DFT results

At the r2SCAN+rVV10 level, a C atom (bonded to 2 H, C and In; one of 3 alike) of intact adsorbed InEt3 on α-cristobalite SiO2(101) with 4.9 single silanols per nm² (coverage 0.61 per nm²) shows a C–H bond length of 1.09 Å, an interatomic distance between bonded C atoms of 1.53 Å, a C–In bond length of 2.19 Å and a height z (z = 0 at the top heavy atom of the adsorbate-free surface) of 2.9 Å.